Calculated properties

Formula  Symmetry  Case  Functional  Remark  Result
monoclinic Zn$_{2}$Ag$_{2}$TeO$_{6}$  C2/m  (010) surface plane, slab thickness = 13.8 Å  PBEsol  -  E$_{surf}$ 0.60 J m-2
orthorhombic Al$_{3}$NiLu$_{2}$LaGe$_{2}$  Amm2  -  PBEsol  -  density of states within about 0.4 eV of the Fermi energy 0.442 states/eV per atom; ΔE$_{mix}$ vs. P-62m Lu$_{3}$NiAl$_{3}$Ge$_{2}$ and P-62m La$_{3}$NiAl$_{3}$Ge$_{2}$ 14.50 meV atom⁻¹
Zn2SiO4-V  Imma  Co substituting for Zn (site 2 of 3), 1 in 8  LDA  -  total magnetic moment per cell 3 μ_B; max. atomic spin moment m$_{s}$ 2.497 μ_B
cubic TlPd$_{3}$H  Pm-3m  -  MGGAC  -  density of states within about 0.4 eV of the Fermi energy 0.114 states/eV per atom
orthorhombic IrZrP  Pnma  -  HSE06  -  density of states within about 0.4 eV of the Fermi energy 0.149 states/eV per atom
orthorhombic Al$_{2}$InMgSr  Imm2  barium atom occupying a strontium lattice site, 1 out of 9  rev-vdW-DF2  -  density of states within about 0.4 eV of the Fermi energy 0.290 states/eV per atom
monoclinic MnCrSe$_{4}$  P2/m  freestanding sheet, 2 layers thick  r2SCAN+rVV10  -  density of states within about 0.2 eV of the Fermi energy 0.332 states/eV per atom; spin polarization near E$_{F}$ 54.45 %; max. atomic spin moment m$_{s}$ 3.313 μ_B
orthorhombic PdPt$_{3}$W$_{2}$  Pmm2  (110) surface plane, slab thickness = 6.8 Å  PET-OMAD-S (machine-learned potential)  -  E$_{surf}$ 2.27 J m-2
trigonal In$_{2}$AgNi$_{2}$  P3m1  (11-20) surface plane, slab thickness = 6.4 Å  PBEsol  -  work function φ 4.51 eV
VMoS$_{4}$  -  arsenic atom occupying a sulfur lattice site (next to 2 Mo and 1 V) in a sheet, 1 out of 24  r²SCAN  -  lattice parameter a 3.185 Å; b lattice parameter 5.520 Å; thickness t measured between outermost atomic centres 3.348 Å; doped-site bond distance d$_{avg}$, averaged over the 3 nearest neighbours 2.579 Å; relative change in area per atom -0.338 %
trigonal Co$_{2}$BaF$_{6}$  P-31m  -  HISS  -  electron effective mass m* 0.54 m_e
monoclinic Al$_{3}$Ga$_{2}$InSb$_{6}$  Cm  neutral hydrogen at an interstitial site, 36-atom simulation cell  HSE06  -  calculated widest DOS gap near the Fermi level E$_{F}$ 0.841 eV; calculated ε(lowest unoccupied) − ε(highest occupied) 0.000 eV
hexagonal AlCo$_{6}$Ta  P-6m2  neutral cobalt vacancy (site 2 of 2), 24-site supercell, all Δμ = 0 relative to the elemental phases  r2SCAN+rVV10  doubtful: it includes the strain energy of another functional's geometry  defect formation enthalpy ΔH$_{f}$ 1.23 eV
Hf5CN4  I4/mmm  (001) surface, 11.3 Å film  r²SCAN  -  work function φ 1.92 eV
tetragonal NbLaPO  P4/nmm  (100) surface plane, slab thickness = 12.0 Å  r²SCAN  -  density of states within about 0.2 eV of the Fermi energy 0.369 states/eV per atom
tetragonal TaP (tantalum phosphide)  I4$_{1}$md  neutral nitrogen at an interstitial site, 36-atom cell, P-rich growth conditions  MACE-MPA-0 (machine-learned potential)  -  defect formation enthalpy ΔH$_{f}$ 1.21 eV